crystal & system & theory & remark & result \\
\hline
amorphous In-Ga-Zn-O (In:Ga:Zn = 1:1:4) & O atom (of a hydroxyl; neighbours Zn at 1.99 Å (which has 4 O), Ga at 2.01 Å (4 O), Zn at 2.25 Å (4 O); H at 0.992 Å; 0.99 Å from the defect) at interstitial H (charge +1; as a hydroxyl; nearest metals Zn at 2.4 Å, Ga at 2.4 Å, Zn at 2.6 Å, In at 2.7 Å and Ga at 3.3 Å), spectrum broadened by 1 eV, photon energies calibrated using the experimental ZnO peak & LAK with a full core hole on r²SCAN geometries & not checked against measurements; a learned potential made the glass; includes a lasting rearrangement of the glass & maximum cross-section σ$_{max}$ of the 1st of 2 O K-edge absorption peaks 1.71 Mb; O K-edge XAS peak cross-section (peak 2 of 2) 0.40 Mb \\
amorphous oxide of In and Zn in the atomic ratio 2:1 & O atom (of a hydroxyl; neighbours In at 2.13 Å (which has 6 O), In at 2.16 Å (6 O); H at 0.992 Å; 0.99 Å from the defect) at interstitial H (charge +1; as a hydroxyl; nearest metals In at 2.6 Å, In at 2.7 Å, In at 3.0 Å, In at 3.1 Å and In at 3.1 Å), spectrum broadened by 1 eV, photon energies calibrated using the experimental ZnO peak & LAK with a full core hole on r²SCAN geometries & not checked against measurements; a learned potential made the glass; includes a lasting rearrangement of the glass & maximum cross-section σ$_{max}$ of the 1st of 2 O K-edge absorption peaks 0.65 Mb; O K-edge XAS peak cross-section (peak 2 of 2) 1.40 Mb \\
amorphous oxide of In and Zn in the atomic ratio 1:3 & O atom (neighbours Zn at 2.01 Å (which has 4 O), Zn at 2.05 Å (4 O), Zn at 2.06 Å (4 O), In at 2.18 Å (5 O)), pristine, quenched model 5, 1 eV broadening, energies calibrated against the measured ZnO peak & LAK with a full core hole on r²SCAN geometries & not checked against measurements; a learned potential made the glass & maximum cross-section σ$_{max}$ of the 1st of 3 O K-edge absorption peaks 1.13 Mb; O K-edge XAS peak cross-section (peak 2 of 3) 0.63 Mb; maximum cross-section of the 3rd of 3 peaks in the O K-edge absorption spectrum 0.45 Mb \\
amorphous Ga-Zn oxide (Ga:Zn = 1:2) & O atom (of a hydroxyl; neighbours Ga at 1.91 Å (which has 4 O), Zn at 2.02 Å (4 O); H at 0.984 Å; 0.98 Å from the defect) at interstitial H (charge +1; as a hydroxyl; nearest metals Ga at 2.5 Å, Zn at 2.5 Å, Zn at 2.8 Å, Ga at 3.0 Å and Zn at 3.3 Å), 1 eV broadening, energy scale calibrated to ZnO's measured peak & LAK with a full core hole on r²SCAN geometries & not checked against measurements; a learned potential made the glass; includes a lasting rearrangement of the glass & maximum cross-section σ$_{max}$ of the 1st of 3 O K-edge absorption peaks 1.18 Mb; O K-edge XAS peak cross-section (peak 2 of 3) 1.56 Mb; maximum cross-section of the 3rd of 3 peaks in the O K-edge absorption spectrum 0.40 Mb \\